We ran WC on FeSn2 (space group I4/mcm) (spins alternating (110) planes) and found that its magnetic moment is 0.0 μB per atom.
When LiEu$_2$Ge$_2$ (space group P4/mbm, #127) is calculated with PBE+U, the magnetic moment is 2.9 μB per atom.
When Sc$_2$BiNiO$_6$ (space group R3, #146) is calculated with DFT-PBE, the magnetic moment is 0.1 μB per atom.
We ran PBE+U on Mg$_7$Gd$_6$Cu$_{16}$ (space group Fm$\bar{3}$m, #225) and found that its magnetic moment is 1.6 μB per atom.
When Tl2MnNb6O18 (space group P-3m1) is calculated with PBE+U, the magnetic moment is 0.1 μB per atom.
When MnFe$_2$Ni$_9$ (space group P4/mmm, #123) (+3% (110) biaxial strain, out-of-plane dimension fixed) is calculated with DFT-PBE, the magnetic moment is 1.2 μB per atom.
When AlMoCo$_6$ (space group P$\bar{6}$m2, #187) is calculated with revPBE, the magnetic moment is 0.6 μB per atom.
We ran DFT-PBEsol on CoPt$_3$Ni$_2$Si$_3$ (space group I$\bar{4}$m2, #119) and found that its magnetic moment is 0.0 μB per atom.
We ran revTPSS on Ti3Ru2Al3 (space group Pmm2) and found that its magnetic moment is 0.1 μB per atom.
We ran DFT-PBEsol on MoReS4 (space group P-6m2) and found that its magnetic moment is 0.1 μB per atom.
We ran HSE03 on SrMnO3 (space group Pm-3m) (remark: not the ground state) and found that its magnetic moment is 0.6 μB per atom.
When VAl$_3$O$_6$ (space group R3, #146) (-2% equibiaxial strain in (0001)) is calculated with DFT-PBE, the magnetic moment is 0.2 μB per atom.
When Fe5Co2Ni3 (space group P2/m) (+2% uniaxial strain along [010]) is calculated with SCAN, the magnetic moment is 1.9 μB per atom.
We ran PW91 on gadolinium nitride (GdN) (space group Fm$\bar{3}$m, #225) (-4.5% equibiaxial strain in (001)) and found that its magnetic moment is 3.5 μB per atom. In experiments on unstrained GdN (Fm-3m), the saturation moment per atom is 3.3 μB (0 K).
We ran DFT-PBEsol on L12 Ni$_3$Fe (+3% (001) biaxial strain, out-of-plane dimension fixed) and found that its magnetic moment is 1.2 μB per atom. When unstrained Fe0.25Ni0.75 (Pm-3m) is measured, the saturation moment per atom is 1.22 μB (single crystal, 300 K, atomically ordered, volume magnetization).
When Ni$_7$Au (space group Fm$\bar{3}$m, #225) (same cell size and shape as CuNi$_7$) is calculated with revPBE, the magnetic moment is 0.5 μB per atom.
When Mn$_2$FeCo (space group P4/mmm, #123) (-2% axial strain in the [001] direction) is calculated with SCAN, the magnetic moment is 1.8 μB per atom.
When Ba4Ni6MoO16 (space group Fmm2) is calculated with DFT-r2SCAN, the magnetic moment is 0.0 μB per atom.
We ran DFT-r2SCAN on kappa-Fe$_3$AlC and found that its magnetic moment is 1.1 μB per atom.
We ran DFT-PBE on LuCr4Cd8 (space group I4/mmm) and found that its magnetic moment is 0.0 μB per atom.
When NiWO4 (space group P2/c) (spins alternating (001) planes) is calculated with vdW-DF, the magnetic moment is 0.0 μB per atom.
We ran DFT (LDA) on dimanganese arsenide (Mn$_2$As) (space group P4/nmm, #129) (AFM, alternating (110) planes) and found that its magnetic moment is 0.4 μB per atom.
When CuCrV$_3$O$_{10}$ (space group C2/m, #12) is calculated with PBE+U, the magnetic moment is 0.1 μB per atom.
When cobalt aluminide (CoAl) (space group Cm, #8) (+2% (010) biaxial strain, out-of-plane dimension fixed) is calculated with DFT-PBEsol, the magnetic moment is 0.2 μB per atom.